Formula; Symmetry; Case; Theory; Remark; Result; experiment
TiMo3; Cmmm; neutral Mo vacancy (next to 6 Mo and 2 Ti), 36-atom cell; r²SCAN+rVV10; -; density of states within about 0.4 eV of the Fermi energy 0.881 states/eV per atom; -
GaHf2C; No. 166; neutral hafnium vacancy (V_Hf), 28-atom cell; TM; -; density of states within about 0.4 eV of the Fermi energy 0.416 states/eV per atom; -
Al2InSc3N6; No. 6; substitutional tin on the aluminum site (Sn_Al) (site 2 of 2), 1 in 8; DFT-PBEsol; -; "lattice parameter a 4.459 Å; b lattice parameter 4.435 Å; lattice parameter c 6.877 Å; avg. dopant–NN distance (6 neighbors) 2.225 Å; relative variation of the volume per atom 1.317 %"; -
ZnSr2O3; No. 62; substitutional bromine on the oxygen site (Br_O) (site 1 of 3), 1 in 24; DFT-PBEsol; -; substitution energy E_sub 4.0 eV; -
HgSbP; No. 156; -; BLYP; -; density of states within about 0.4 eV of the Fermi energy 0.299 states/eV per atom; -
GaBiO3; No. 62; -; hybrid DFT (HSE06); -; "lattice parameter a 5.584 Å; b lattice parameter 7.721 Å; lattice parameter c 5.389 Å; calculated density 9.339 g/cm^3; mean distance to the closest neighbouring atom 2.057 Å; shortest nearest-neighbor distance 1.993 Å"; -
Li2TlAsS4; I-42m; -; DFT-PBEsol; -; volume per atom 22 Å³ per atom; -
Mg2SrO3; No. 71; (100) surface plane, 10.0 Å film; HISS+SOC; -; conduction band minimum below the vacuum level 1.7 eV; -
VGa4O8; No. 12; -; r²SCAN-L; -; "theoretical max. energy gap near E_F 1.247 eV; theoretical E_gap (HOMO-LUMO) 0.704 eV"; -
Al8Ga3InAs12; No. 8; -; PET-OMAD-S (machine-learned potential); -; formation energy -0.4 eV/atom; -
MoZrSi; No. 62; -; DFT (r2SCAN); -; "lattice parameter a 6.986 Å; b lattice parameter 3.523 Å; lattice parameter c 8.219 Å; calculated density 7.068 g/cm^3; mean distance to the closest neighbouring atom 2.599 Å; shortest nearest-neighbor distance 2.523 Å"; -
Pt3PdK4Rb2Cs2Te8; No. 1; -; SCAN+rVV10; -; theoretical E_gap 1.0 eV; -
Ga3IrMg3Ge2; No. 157; substitutional tin on the germanium site (Sn_Ge), 1 in 6; vdW-DF2; doubtful: it includes the strain energy of another functional's geometry; substitution energy E_sub 0.3 eV; -
YTi2Rh2; I4/mmm; (100) surface, 6.3 Å film; DFT-PBEsol; -; density of states within about 0.2 eV of the Fermi energy 1.254 states/eV per atom; -
La2Ni2GeAs; P-6m2; Al substituting for Ge, 1 in 4; hybrid DFT (HSE06); -; substitution energy E_sub 1.2 eV; -
VTi3C2N2; No. 123; substitutional niobium on the vanadium site (Nb_V), 1 in 4; optB88-vdW; doubtful: it includes the strain energy of another functional's geometry; substitution energy E_sub -0.2 eV; -
InSc3Y2N6; No. 47; substitutional aluminum on the indium site (Al_In), 1 in 4; DFT (r2SCAN); -; "lattice parameter a 3.300 Å; b lattice parameter 4.642 Å; lattice parameter c 9.907 Å; avg. dopant–NN distance (6 neighbors) 2.311 Å; relative variation of the volume per atom -0.656 %"; -
LuSeO3Cl; Pnma; (010) surface, 6.8 Å film; hybrid DFT (HSE06); -; conduction band minimum below the vacuum level 2.1 eV; -
BiFr3; No. 225; (110) surface plane, 6.6 Å film; hybrid DFT (HSE06); doubtful: this k-mesh is coarse for a metal; conduction band minimum below the vacuum level 1.9 eV; -
Sn3Cr6NbGe3; No. 156; -; SCAN; doubtful: it includes the strain energy of another functional's geometry; formation energy 0.1 eV/atom; -
6H-zinc monosulfide; No. 186; substitutional scandium on the zinc site (Sc_Zn) (site 2 of 3), 1 in 18; hybrid DFT (HSE06); doubtful: the k-mesh, or the interpolation on it, may be too coarse; "theoretical max. energy gap near E_F 3.218 eV; maximum spin magnetic moment on a single atom 0.443 μ_B"; undoped ZnS (6H, P63mc): band gap = 3.84 eV
copper palladium nitride; No. 221; -; DFT (r2SCAN); -; lattice parameter a 3.844 Å; -
MgTi3O6; R-3; (11-20) surface, 5.2 Å film; HISS; -; theoretical minimum vertical band gap 2.199 eV; -
La2FeZnC; P4/mmm; Ni substituting for Zn, 1 in 6; MGGAC; -; "spin polarization ratio near the Fermi energy -2.99 %; maximum spin magnetic moment on a single atom 2.235 μ_B"; -
NbWMo4; Cmm2; (010) surface, 4.5 Å film; HSE12s+SOC; -; electron work function 4.6 eV; -
ScSeS; No. 12; neutral scandium vacancy (V_Sc), 36-atom cell, from the pure elements; DFT (r2SCAN); -; ΔE_f 6.7 eV; -
Y4SeS2; No. 166; (10-11) surface plane, 16.6 Å film; hybrid DFT (HSE06); -; theoretical E_gap 0.0 eV; -
MgCa2Se3; No. 71; (100) surface plane, 6.1 Å film; DFT (r2SCAN); -; theoretical E_gap 0.9 eV; -
BiTi4N2S; No. 187; -; r²SCAN+SOC; -; density of states within about 0.4 eV of the Fermi energy 0.499 states/eV per atom; -
Ir6Al2B; -; (111) film, about 9 Å thick (on the ordered crystal's own axes), with Ga for the outermost Al; DFT (r2SCAN); -; electron work function 5.3 eV; -
NbCaO3; No. 62; (001) surface plane, 10.9 Å film; r²SCAN+D3(BJ); -; theoretical E_gap 0.0 eV; -
WFeCa2O6; No. 146; substitutional niobium on the tungsten site (Nb_W), 1 in 4; DFT-PBEsol; -; "density of states within about 0.4 eV of the Fermi energy 0.268 states/eV per atom; spin polarization ratio near the Fermi energy -98.19 %; total spin magnetic moment of the cell 17 μ_B; maximum spin magnetic moment on a single atom 3.582 μ_B"; -